Computed values

r2SCAN-D4//ωB97X-D3(BJ) gives dissociative electron ionisation of isolated Co(CO)$_{3}$(NO) (products: Co(CO)$_{3}$, NO⁺, 2 e⁻) (remark: not checked against measurements) a 0 K thermochemical threshold energy of 12.21 eV.